First-principles data

Pb₂Bi₂Po₂S₃ in P3̄m1 by r2SCAN+rVV10 → ρ 8.27 g cm⁻³, formation energy with respect to competing phases 3 meV/atom, E_coh 3.25 eV atom⁻¹